Sc3Cu2Ga9 (space group Immm, orthorhombic), neutral vacancy on the Cu sublattice, vs. pure elements, 42 atoms/cell / SevenNet-0 (machine-learned potential) / formation energy: 0.25 eV
SrSn2Te3 (space group Immm, orthorhombic) / r2SCAN+SOC / hole mass (harmonic mean over directions): 0.128 m_e